Calculated properties

1. hydroxylated α-Al2O3(1-102) (4.1 terminal OH/nm², 4.1 bridging OH/nm²), Cl atom (bonded to Hf, and to Al of the surface; accepting an H bond from O; one of 2 alike) of intact adsorbed HfCl4, surface coverage 0.82 nm⁻²: r²SCAN ΔSCF on r²SCAN+rVV10 geometries (remark: its lab check passed, but had no case like this; a bond of the surface opens) E_B(Cl 2p3/2) (adsorbate-free surface E_vac = 0, calibrated to one experimental line) 203.64 eV
2. C-type (bixbyite) Y2O3(111) without adsorbates, Cl atom (bonded to 3 Y of the surface) of reacted HfCl4 (split into Cl3Hf (on O and Y) and Cl (on Y)), surface coverage 0.52 nm⁻²: HSE06 ΔSCF on r²SCAN+rVV10 geometries (remark: its lab check passed, but had no case like this; other products may be lower) E_B(Cl 2p3/2) (adsorbate-free surface E_vac = 0, calibrated to one experimental line) 203.08 eV
3. amorphous HfO2 with 6.7 F per nm², Cl atom (bonded to Ta; one of 3 alike) of intact adsorbed TaCl5, coverage 0.84 per nm²: r²SCAN ΔSCF on r²SCAN+rVV10 geometries (remark: its lab check passed, but had no case like this; one small patch, and a learned potential made the glass; the surface is metastable, as it has a lower form) E_B(Cl 2p3/2) (adsorbate-free surface E_vac = 0, calibrated to one experimental line) 205.57 eV
4. (101) surface of α-cristobalite SiO2 with a single-silanol density of 4.9 nm⁻², Cl atom (in Cl2Sb; bonded to Sb; one of 2 alike) of the adsorbed product of the step O-H* + SbCl3 → O-SbCl2* + HCl, surface coverage 0.61 nm⁻²: r²SCAN ΔSCF on r²SCAN+rVV10 geometries (remark: its lab check passed, but had no case like this; the product may have lower forms; less sure, as electrons probably drifted into a level that the hole pulls down) E_B(Cl 2p3/2) (adsorbate-free surface E_vac = 0, calibrated to one experimental line) 204.58 eV